According to SG4, Sn$_4$S$_3$Te (Cmmm, no. 65) has a computed band gap of 0.00 eV.